We ran r²SCAN on Ba6Ca7 (space group R-3m) and found that its slope of ln(magnetic moment) vs. ln(volume) is -0.01 and its bulk modulus B is 12.6 GPa.
We ran r2SCAN+U on VSbO2 (space group C2/m) and found that its slope of ln(magnetic moment) vs. ln(volume) is -0.23 and its bulk modulus B is 140 GPa.
We ran r²SCAN on Zr2MoCo (space group P4/mmm) and found that its slope of ln(magnetic moment) vs. ln(volume) is 2.01 and its bulk modulus B is 140 GPa.
We ran r²SCAN on Ta5Nb4V (space group P4/mmm) and found that its slope of ln(magnetic moment) vs. ln(volume) is 4.87 and its bulk modulus B is 177 GPa.